Computed values

Mg₂SiTe₄ (space group I-42m, no. 121), Bi incorporated on the Si sublattice (BiSi), 1 out of 8 / PBEsol / M_tot per cell 0.997 μ_B / largest atomic spin magnetic moment 0.116 μ_B
In6PAs4Sb (space group P3m1), Mg substituting for In (site 4 of 6), 1 in 18 / r2SCAN (remark: doubtful: the moment doesn't fit the electron count, so bands are partly filled on this k-mesh) / M_tot per cell 0.550 μ_B / largest atomic spin magnetic moment 0.049 μ_B